We ran r2SCAN, against HSE06's band edges on sodium at an interstitial site (Naᵢ) in YBiMgSiO₆ (space group Pc, #7) and found that its donor CTL below the CB minimum is 1.07 eV and its energy separation between the deepest defect level and the nearest band edge is 1.07 eV.

We ran r²SCAN on BiCdO₂I (space group Cmcm, #63) and found that its enthalpy of formation is -1.12 eV/atom.

We ran r2SCAN+rVV10 on a (221) slab of Zr₄Ni₄SnGe₃ (space group P4̄3m, #215) (without spin polarization) (remark: may be polar) and found that its γ_surf is 2.41 J/m2.

We ran r2SCAN+rVV10 on BiMg₇AlTe₇ (space group R3m, #160) and found that its enthalpy of formation is -0.84 eV/atom.